Simulation summary

optB88-vdW//rev-vdW-DF2 gives the reaction HCOOH* → HCOO* + H* on Ru(0001) precovered with 1.9 (EtCp) per nm² (1.59 nm² cell) (remark: not checked against measurements) a ΔE_rxn (species adsorbed separately) of -1.27 eV.
rev-vdW-DF2 predicts that the reaction MoCp2Cl2* + Zn* → MoCp2Cl* + ZnCl* on Mo(110) (remark: this method puts whole depositions too far uphill) has a ΔE_rxn (species adsorbed separately) of -2.65 eV.